Computed values

Compound & Space group & Case & Method & Remark & Result \\
\hline
(11-20)-oriented C2Hf2NZr surface & #156 & 4.9-Å-thick slab & r2SCAN & - & electronic density of states near the Fermi level (within about 0.2 eV) 0.393 states/eV per atom \\
Sr2SnO4 (strontium orthostannate) & #138 & Ba_Sr defect, 1 of 8 replaced & r2SCAN & - & unit-cell edge length a 5.787 angstrom; c-axis length 12.61 angstrom; average distance from the dopant site to its 7 nearest neighbors 2.777 angstrom; volume change per atom 1.370 % \\
BaSi2 (barium disilicide) & #191 & (10-11) slab, 11.6-Å-thick slab & PBEsol & doubtful & electronic density of states near the Fermi level (within about 0.2 eV) 0.513 states/eV per atom \\
PtSe2Te2Zr & #164 & v_Se⁰ defect, simulation box of 24 atoms & HISS & - & electronic density of states near the Fermi level (within about 0.4 eV) 0.196 states/eV per atom \\
FeMn2O6Ta & #146 & Ag_Mn defect (site 1 of 2), 1 of 8 replaced & HSE06 & doubtful: it includes the strain energy of another functional's geometry & substitution energy 4.8 eV \\
AuSbSe3Sr & #11 & v_Au⁰ defect, simulation box of 24 atoms & r²SCAN+rVV10 & - & electronic density of states near the Fermi level (within about 0.4 eV) 0.098 states/eV per atom \\
(001)-oriented In2La2Pd surface & #12 & 11.3-Å-thick slab & HSE06 & - & work function Φ 3.7 eV \\
AsGa6P4Sb & #1 & - & SOGGA & doubtful: it includes the strain energy of another functional's geometry & formation energy -0.2 eV atom⁻¹ \\
GeLaMn2Si & #107 & - & PBEsol & - & net magnetic moment μ 0.7 μB per atom \\
HfCo6Si6 & P6/mmm & - & PBEsol & - & electronic density of states near the Fermi level (within about 0.4 eV) 0.612 states/eV per atom; arithmetic mean of the Voigt and Reuss shear moduli 140.5 GPa; Young's modulus (Voigt–Reuss–Hill average) 348.3 GPa; elastic constant C11 392.4 GPa; elastic constant C12 109.9 GPa; elastic constant C13 124.8 GPa \\
Bi3GaHf2 & #115 & O_i⁰ defect, 24-atom simulation cell, with respect to the elemental phases & HSE06 & doubtful: it includes the strain energy of another functional's geometry & formation energy E_f -2.8 eV \\
Br2K2ORb2 & #139 & - & MACE-MPA-0 (machine-learned potential) & - & formation energy -1.6 eV atom⁻¹ \\
Ga3AlP2Sb2 & C2 & Ge substituting for P, 1 in 8 & r2SCAN & - & unit-cell edge length a 13.01 angstrom; cell parameter along the b axis 5.797 angstrom; c-axis length 5.796 angstrom; average distance from the dopant site to its 4 nearest neighbors 2.450 angstrom; volume change per atom 0.850 % \\
Na2CrO4 (sodium chromate) & #121 & - & evGW0@r²SCAN & - & calculated maximum bandgap in the neighbourhood of the Fermi energy 7.251 eV; calculated HOMO-LUMO gap 7.251 eV \\
AlTaO4 & P2/c & - & r2SCAN & - & bulk modulus K 233 GPa \\
Sc2HfN3 & P-3m1 & C substituting for N (next to 3 Hf and 3 Sc), 1 in 12 & OFR2 & doubtful: it includes the strain energy of another functional's geometry & substitution energy 2.2 eV \\